Formula & Symmetry & System & Theory & Remark & Result \\
\hline
O–K pair (neutral atoms, isolated) & - & most stable electronic state found, plus sign indicates excess positive charge on the K side & scalar-relativistic r2SCAN & - & dipole moment (0.8 Å apart) -0.09 D; dipole moment (0.9 Å apart) 0.39 D; dipole moment (1 Å apart) 0.85 D; dipole moment (1.1 Å apart) 1.05 D; dipole moment (1.2 Å apart) 1.39 D; dipole moment (1.3 Å apart) 2.22 D \\
reconstructed hydroxylated (0001) surface of hexagonal La$_{2}$O$_{3}$, carrying OH groups, following adsorption of 1.7 HF per nm² & - & 1.20 nm² surface cell & r2SCAN+rVV10 & a rebuilt layer, which a real surface needn't reach & mean Bader charge (added H bonded to 1 O) 0.59 e; mean H-O bond length (added H bonded to 1 O) 0.983 Å \\
free-standing (100) slab of polar orthorhombic (Pca21) ZrO$_{2}$ with 5 cation layers & - & polar axis: c, adsorbates: none & r2SCAN+rVV10 & the same calculation in HSE06 missed its lab check; it may have no barrier to the lower form; only metastable; the k-mesh can miss a band edge & ionisation energy (from the bulk band edge, mean of both faces) 7.76 eV \\
InAs & #216 & perfect a/2⟨110⟩ edge dislocation with a ⟨110⟩ line on {001}, Burgers vector 1/2⟨110⟩, line along ⟨110⟩, glide plane (001), core structure: 5/7 ring, dipole array with cores 21 Å apart & r2SCAN meta-GGA & not checked against measurements; the cell has little or no gap, so it may not be converged; depends a little on where the elastic correction puts the line; the crystal between the cell's cores is strongly sheared & core energy (core radius b, mean of the As and In cores) 0.210 eV/Å \\
an isolated pair of neutral H and Hf atoms & - & lowest electronic state found, head-on collision, by centre-of-mass energy & scalar-relativistic ωB97M-V & not checked against measurements & distance of closest approach (at 300 eV) 0.365 Å; distance of closest approach (at 1000 eV) 0.2211 Å; distance of closest approach (at 3000 eV) 0.1273 Å \\
α-cristobalite SiO$_{2}$(101) with 4.9 Q3 silanols (single Si-OH) per nm² & - & reaction O-Ta(NMe2)4* + H2O → O-Ta(NMe2)3(OH)* + HNMe2 (co-reactant's ligand exchange; following O-H* + Ta(NMe2)5 → O-Ta(NMe2)4* + HNMe2; the grafted Ta is bonded to one O of the surface), 1.63 nm² surface cell & transition-state theory on HSE06-D3(BJ)//r2SCAN+rVV10 & r2SCAN+rVV10 missed its lab check on barriers & log10 of the rate of crossing the barrier in s⁻¹ (from the gas at 1 Torr, per free site, 100 °C) 5.1; log10 of the rate of crossing the barrier in s⁻¹ (from the gas at 1 Torr, per free site, 200 °C) 4.4; log10 of the rate of crossing the barrier in s⁻¹ (from the gas at 1 Torr, per free site, 300 °C) 3.9; log10 of the rate of crossing the barrier in s⁻¹ (from the gas at 1 Torr, per free site, 400 °C) 3.6; log10 of the rate constant of crossing the barrier in s⁻¹ (from the adsorbed state, 100 °C) 7.7; log10 of the rate constant of crossing the barrier in s⁻¹ (from the adsorbed state, 200 °C) 8.6 \\
gas-phase dissociative electron attachment e⁻ + AgCl(PMe3) → AgCl⁻ + PMe3 & - & - & PBE0-D3(BJ)//ωB97X-D3(BJ) & not checked against measurements & thermochemical threshold energy at 0 K 0.38 eV \\
gaseous Si(CF3)Cl & - & name: chloro(trifluoromethyl)silicon & binary-encounter-Bethe (BEB) theory on Hartree-Fock orbitals with an ωB97M-V threshold & not checked against measurements & total electron-impact ionization cross section at 70 eV 9.61 Å²; total electron-impact ionization cross section at 100 eV 9.77 Å²; total electron-impact ionization cross section at 200 eV 8.30 Å²; total electron-impact ionization cross section at 500 eV 5.18 Å²; total electron-impact ionization cross section at 1000 eV 3.22 Å² \\